Simulation summary

| crystal | space group | functional | remark | result |
|---|---|---|---|---|
| Ba5Sb2O2 | Ima2, #46 | r2SCAN+rVV10 | - | heat of formation -2.00 eV atom⁻¹ |
| LiV2F7 | C2/c, #15 | r2SCAN meta-GGA | without scattering by spins | r2SCAN-BTE κl ∥ a at 300 K 1.89 W/m·K; component of the lattice thermal conductivity tensor along b at 300 K (DFT-r2SCAN, BTE) 3.80 W/m·K; c-axis lattice thermal conductivity at 300 K from the Boltzmann transport equation with r2SCAN 5.86 W/m·K; directionally averaged lattice thermal conductivity κl at 300 K for a monoisotopic composition (Peierls–Boltzmann equation, r2SCAN) 3.84 W/m·K; max. principal κL (300 K, BTE, r2SCAN) 5.87 W/m·K |